Simulation summary

We ran PBEsol on HSE06 geometries on the (Be_{Al}–C_{N}) defect complex in aluminum nitride (charge -1, spin 1/2, about C3v symmetry, nucleus: N with 1 Be at 1.77 Å and 3 Al at 1.88 to 1.89 Å, 3.09 Å from the atom with the most spin, mean of 3 alike) and found that its isotropic ¹⁴N hyperfine coupling a is 4.84 MHz, its axial ¹⁴N hyperfine coupling b (A∥ = a + 2b) is 1.98 MHz, its quadrupole coupling eQVzz/h of ¹⁴N is -0.29 MHz and its net spin on the atom (in its Voronoi cell) is 0.037 electrons. We ran DD-PBE0 on HSE06 geometries on As on N's site next to Ca on Ga's site in wurtzite GaN (space group P63mc) (charge +2, spin 1/2, about C1 symmetry, nucleus: N with 1 As at 1.88 Å, 2 Ga at 1.95 to 1.96 Å and 1 Ca at 2.22 Å, 1.88 Å from the atom with the most spin) and found that its isotropic ¹⁴N hyperfine coupling a is 3.87 MHz, its axial ¹⁴N hyperfine coupling b (A∥ = a + 2b) is 5.76 MHz, its quadrupole coupling eQVzz/h of ¹⁴N is 3.81 MHz and its net spin on the atom (in its Voronoi cell) is 0.100 electrons. We ran HSE on a vacancy of B in h-BN (space group P63/mmc) (at the measured lattice, charge 0, spin 1/2, about C2v symmetry, nucleus: N with 2 B at 1.40 to 1.41 Å, with the most spin, mean of 2 alike) (remark: may be spin-contaminated) and found that its isotropic ¹⁴N hyperfine coupling a is 70.9 MHz, its axial ¹⁴N hyperfine coupling b (A∥ = a + 2b) is 39.1 MHz, its quadrupole coupling eQVzz/h of ¹⁴N is 4.82 MHz, its field-gradient asymmetry η is 0.27, its net spin on the atom (in its Voronoi cell) is 0.809 electrons and its net s spin on the atom (in its PAW sphere) is 0.036 electrons. When the (Ge_{Si}–Mg_{Si}) defect complex in beta-silicon nitride (charge -1, spin 1/2, about Cs symmetry, nucleus: N with 1 Si at 1.73 Å, 1 Ge at 1.82 Å and 1 Mg at 2.00 Å, with the most spin) is calculated with PBEsol on HSE06 geometries, the isotropic ¹⁴N hyperfine coupling a is 15.3 MHz, the axial ¹⁴N hyperfine coupling b (A∥ = a + 2b) is 28.1 MHz and the net spin on the atom (in its Voronoi cell) is 0.585 electrons.